{"compound": "tetragonal ScIr2Si2 (scandium iridium silicide)", "space_group": "#129", "method": "r²SCAN", "resistivity times mean free path along worst axis [×10⁻¹⁶ Ω m²]": 41.5}
{"compound": "trigonal Zr3NbAl2 intermetallic", "space_group": "#164", "method": "r²SCAN", "resistivity times mean free path along worst axis [×10⁻¹⁶ Ω m²]": 22.8}
{"compound": "Y2Ni4AuGe3", "space_group": "P-4m2", "method": "r²SCAN", "resistivity times mean free path along worst axis [×10⁻¹⁶ Ω m²]": 17.5}
{"compound": "PuSb", "space_group": "P4/mmm", "method": "r2SCAN+rVV10", "resistivity times mean free path along worst axis [×10⁻¹⁶ Ω m²]": 35.7}
{"compound": "orthorhombic vanadium monoantimonide", "space_group": "#51", "method": "r2SCAN+rVV10", "resistivity times mean free path along worst axis [×10⁻¹⁶ Ω m²]": 29.0, "spin polarisation of current [%]": 6}
{"compound": "HfCrIr2", "space_group": "P4/mmm", "method": "r²SCAN", "resistivity times mean free path along worst axis [×10⁻¹⁶ Ω m²]": 15.6}
{"compound": "tetragonal Sc2AgGe2 (scandium silver germanide)", "space_group": "#127", "method": "r²SCAN", "resistivity times mean free path along worst axis [×10⁻¹⁶ Ω m²]": 17.8}
{"compound": "monoclinic Y8Zn2S (yttrium zinc sulfide)", "space_group": "#12", "method": "r²SCAN", "resistivity times mean free path along worst axis [×10⁻¹⁶ Ω m²]": 189}
{"compound": "Mg2Pd5As2", "space_group": "P4/mmm", "method": "r²SCAN", "resistivity times mean free path along worst axis [×10⁻¹⁶ Ω m²]": 23.1}
{"compound": "tetragonal YFe2B2 (yttrium iron boride)", "space_group": "#139", "method": "r²SCAN", "resistivity times mean free path along worst axis [×10⁻¹⁶ Ω m²]": 22.3, "spin polarisation of current [%]": 69}
{"compound": "tetragonal La2NiCu3Sn4 intermetallic", "space_group": "#115", "method": "r²SCAN", "resistivity times mean free path along worst axis [×10⁻¹⁶ Ω m²]": 27.4}
{"compound": "orthorhombic TaCoRhPd intermetallic", "space_group": "#47", "method": "r²SCAN", "resistivity times mean free path along worst axis [×10⁻¹⁶ Ω m²]": 47.2}
{"compound": "Ti5Mn4Ir", "space_group": "P4/mmm", "method": "r²SCAN", "resistivity times mean free path along worst axis [×10⁻¹⁶ Ω m²]": 57.8}
{"compound": "LaMnPdSi2", "space_group": "I-4m2", "method": "r²SCAN", "resistivity times mean free path along worst axis [×10⁻¹⁶ Ω m²]": 24.7, "spin polarisation of current [%]": 76}
{"compound": "hexagonal YTiB4 (yttrium titanium boride)", "space_group": "#191", "method": "r²SCAN", "resistivity times mean free path along worst axis [×10⁻¹⁶ Ω m²]": 14.5}
{"compound": "tetragonal La2Pt3AuZn4 intermetallic", "space_group": "#115", "method": "r²SCAN", "resistivity times mean free path along worst axis [×10⁻¹⁶ Ω m²]": 26.5}
{"compound": "tetragonal UMn2Ge2 (uranium manganese germanide)", "space_group": "#139", "method": "r²SCAN", "resistivity times mean free path along worst axis [×10⁻¹⁶ Ω m²]": 33.4}
{"compound": "orthorhombic La4IrS3 (lanthanum iridium sulfide)", "space_group": "#65", "method": "r2SCAN+rVV10", "resistivity times mean free path along worst axis [×10⁻¹⁶ Ω m²]": 32.3}
{"compound": "SbSe2", "space_group": "Cmcm", "method": "r2SCAN+rVV10", "resistivity times mean free path along worst axis [×10⁻¹⁶ Ω m²]": 31.2}
{"compound": "monoclinic Ca3YZr2N6 (calcium yttrium zirconium nitride)", "space_group": "#12", "method": "r²SCAN", "resistivity times mean free path along worst axis [×10⁻¹⁶ Ω m²]": 23.8}
{"compound": "rhombohedral Sr2La3CuFe4O15", "space_group": "#166", "method": "r2SCAN+U", "resistivity times mean free path along worst axis [×10⁻¹⁶ Ω m²]": 78.1, "spin polarisation of current [%]": 100}
{"compound": "rhombohedral Ca3Rh7B2 (calcium rhodium boride)", "space_group": "#166", "method": "r²SCAN", "resistivity times mean free path along worst axis [×10⁻¹⁶ Ω m²]": 20.7}
{"compound": "monoclinic CaAuInGa intermetallic", "space_group": "#12", "method": "r²SCAN", "resistivity times mean free path along worst axis [×10⁻¹⁶ Ω m²]": 28.4}
{"compound": "Pd9Sn2Te", "space_group": "P4/mmm", "method": "r²SCAN", "resistivity times mean free path along worst axis [×10⁻¹⁶ Ω m²]": 44.2}
{"compound": "Cu2GeSiTe4", "space_group": "Fmm2", "method": "r2SCAN+rVV10", "resistivity times mean free path along worst axis [×10⁻¹⁶ Ω m²]": 977}
{"compound": "orthorhombic ordered Pd2Sn0.5Ge0.5", "space_group": "#62", "method": "r²SCAN", "resistivity times mean free path along worst axis [×10⁻¹⁶ Ω m²]": 24.7}
{"compound": "Sc3Pd2Ag4", "space_group": "C2/c", "method": "r²SCAN", "resistivity times mean free path along worst axis [×10⁻¹⁶ Ω m²]": 30.2}
{"compound": "tetragonal Mn3Pd4Zn intermetallic", "space_group": "#139", "method": "r²SCAN", "resistivity times mean free path along worst axis [×10⁻¹⁶ Ω m²]": 67.6}
{"compound": "Zr3NiC", "space_group": "Cmcm", "method": "r²SCAN", "resistivity times mean free path along worst axis [×10⁻¹⁶ Ω m²]": 28.6}
{"compound": "orthorhombic ZrPtGe (zirconium platinum germanide)", "space_group": "#62", "method": "r²SCAN", "resistivity times mean free path along worst axis [×10⁻¹⁶ Ω m²]": 228}
{"compound": "orthorhombic La3Ag intermetallic", "space_group": "#44", "method": "r²SCAN", "resistivity times mean free path along worst axis [×10⁻¹⁶ Ω m²]": 29.7}
{"compound": "monoclinic Fr2Tl2Pb intermetallic", "space_group": "#15", "method": "r²SCAN", "resistivity times mean free path along worst axis [×10⁻¹⁶ Ω m²]": 267}